Simulation summary

At the r2SCAN level, neutral antisite Ca on the Sr sublattice in SrCaIr₂Si₂ (space group P4mm) (24-atom cell) shows an electronic density of states near the Fermi level (within about 0.4 eV) of 0.441 states/eV per atom.

At the r2SCAN level, V₂Al₃ (space group C2/m) shows an electronic density of states near the Fermi level (within about 0.4 eV) of 0.410 states/eV per atom.

At the SOGGA11 level, Bi replacing Ta in Ta₂Pt₃S₂Se₈ (space group P1̄) (1 in 4) shows an electronic density of states near the Fermi level (within about 0.4 eV) of 0.215 states/eV per atom.

According to r2SCAN+D3(BJ), P substituting for Se (site 1 of 2) in TiPt2S2Se4 (space group P-3m1) (1 in 16) has an electronic density of states near the Fermi level (within about 0.4 eV) of 0.361 states/eV per atom.

At the r2SCAN level, a neutral missing N atom (next to 1 P) in La₃Ni₂N₃P₂ (space group I4/mmm) (50-atom cell) shows an electronic density of states near the Fermi level (within about 0.4 eV) of 0.283 states/eV per atom.

According to LDA, Cd replacing Cu in CaNi₃CuB (space group P6/mmm) (1 in 6) has an electronic density of states near the Fermi level (within about 0.4 eV) of 0.385 states/eV per atom.

At the PBEsol level, Ti₁₀Si₇ (space group P3̄1m) shows an electronic density of states near the Fermi level (within about 0.4 eV) of 0.722 states/eV per atom.

According to r2SCAN+SOC, As replacing N in θ-TaN (space group P6̄m2) (1 in 18) has an electronic density of states near the Fermi level (within about 0.4 eV) of 0.042 states/eV per atom.

According to PBEsol, a neutral missing Ca atom in CaMnAsH (space group P4/nmm) (32-atom cell) has an electronic density of states near the Fermi level (within about 0.4 eV) of 0.406 states/eV per atom, a spin polarisation of the electronic states near the Fermi level of -38.99 %, a net spin magnetization integrated over the cell of 14.16 Bohr magnetons and a largest atomic spin magnetic moment of 1.909 Bohr magnetons.

At the r2SCAN+D3(BJ) level, Sr₂Zn₄AlGe₃ (space group P4̄m2) shows an electronic density of states near the Fermi level (within about 0.4 eV) of 0.205 states/eV per atom.

At the PBEsol level, Y₅Ni₂Te (space group Fmmm) (remark: doubtful: it relaxed to a cell whose proportions differ from the given one's by over 8%) shows an electronic density of states near the Fermi level (within about 0.4 eV) of 1.014 states/eV per atom.

At the vdW-DF2 level, Y replacing La in La₂Pd₄ZnAl₃ (space group C222) (1 in 8) shows an electronic density of states near the Fermi level (within about 0.4 eV) of 0.690 states/eV per atom.

At the r2SCAN+SOC level, Ga replacing Zn (next to 6 Pd and 8 Zn) in Pd₂Zn₃ (space group R3̄m) (1 in 21) shows an electronic density of states near the Fermi level (within about 0.4 eV) of 0.212 states/eV per atom.

According to HSE06, Si replacing Al in PtPdAl (space group Pnma) (1 in 8) has an electronic density of states near the Fermi level (within about 0.4 eV) of 0.263 states/eV per atom.

At the HISS level, NbMoCo₅Al (space group Amm2) (remark: doubtful: the cell isn't fully relaxed) shows an electronic density of states near the Fermi level (within about 0.4 eV) of 0.456 states/eV per atom.

At the HSE06 level, Cd replacing Pd (9-fold site) in BaPd₅Ga₂ (space group Immm) (1 in 20) shows an electronic density of states near the Fermi level (within about 0.4 eV) of 0.294 states/eV per atom.

According to HSE06, a neutral missing Mg atom (14-fold site) in CaMg₈Al₄ (space group C2/m) (26-atom cell) has an electronic density of states near the Fermi level (within about 0.4 eV) of 0.352 states/eV per atom.

According to HSE06, Si substituting for C in rock-salt TaC (space group Fm-3m) (1 in 27) has an electronic density of states near the Fermi level (within about 0.4 eV) of 0.249 states/eV per atom.

According to HSE06, La4GeAs2 (space group I-42d) has an electronic density of states near the Fermi level (within about 0.4 eV) of 0.721 states/eV per atom.

According to HSE06, a neutral Sc vacancy in SrSc2FeO6 (space group R-3) (30-atom cell) has an electronic density of states near the Fermi level (within about 0.4 eV) of 0.000 states/eV per atom, a net spin magnetization integrated over the cell of 9 Bohr magnetons and a largest atomic spin magnetic moment of 2.773 Bohr magnetons.

According to TPSS, Se replacing Te in TaSiTe (space group P4/nmm) (1 in 8) has an electronic density of states near the Fermi level (within about 0.4 eV) of 0.427 states/eV per atom.

At the optPBE-vdW level, Pd₃S (space group Cmcm) shows an electronic density of states near the Fermi level (within about 0.4 eV) of 0.562 states/eV per atom.

According to r2SCAN, NiAl₂Ru₂ (space group P4/m) has an electronic density of states near the Fermi level (within about 0.4 eV) of 0.573 states/eV per atom.

At the LDA level, RhPdNiAl (space group F4̄3m) shows an electronic density of states near the Fermi level (within about 0.4 eV) of 1.272 states/eV per atom, a spin polarisation of the electronic states near the Fermi level of -25.94 % and a largest atomic spin magnetic moment of 0.379 Bohr magnetons.

According to BEEF-vdW, Y substituting for Ti in B2 TiRu (space group Pm-3m) (1 in 16) has an electronic density of states near the Fermi level (within about 0.4 eV) of 0.323 states/eV per atom.

At the r2SCAN level, CuMnSnSe₄ (space group Imma) shows an electronic density of states near the Fermi level (within about 0.4 eV) of 0.301 states/eV per atom, a spin polarisation of the electronic states near the Fermi level of 67.33 % and a largest atomic spin magnetic moment of 4.103 Bohr magnetons.

At the optB88-vdW level, a neutral missing S atom (next to 2 Ti and 1 W) in Ti₂WMoS₈ (space group Pmm2) (24-atom cell) shows an electronic density of states near the Fermi level (within about 0.4 eV) of 0.462 states/eV per atom.

According to PBEsol, Co replacing Ni in Ru₅Ni (space group R32) (1 in 4) has an electronic density of states near the Fermi level (within about 0.4 eV) of 0.971 states/eV per atom.

According to HISS, RbEuS₂ (space group R3̄m) has an electronic density of states near the Fermi level (within about 0.4 eV) of 0.000 states/eV per atom and a largest atomic spin magnetic moment of 6.064 Bohr magnetons.

At the HSE06 level, neutral antisite Ir on the Pt sublattice in La₈RuIrPt₂ (space group P2/m) (24-atom cell) shows an electronic density of states near the Fermi level (within about 0.4 eV) of 0.753 states/eV per atom.

At the r2SCAN+rVV10 level, TaMoFe₄ (space group F4̄3m) shows an electronic density of states near the Fermi level (within about 0.4 eV) of 0.761 states/eV per atom, a spin polarisation of the electronic states near the Fermi level of 10.45 % and a largest atomic spin magnetic moment of 2.477 Bohr magnetons.

At the HSE06 level, a substitutional Fe atom (site 1 of 2) in Cu (space group C2/m) (1 in 27) shows an electronic density of states near the Fermi level (within about 0.4 eV) of 0.238 states/eV per atom, a spin polarisation of the electronic states near the Fermi level of -7.59 %, a net spin magnetization integrated over the cell of 2.831 Bohr magnetons and a largest atomic spin magnetic moment of 3.054 Bohr magnetons.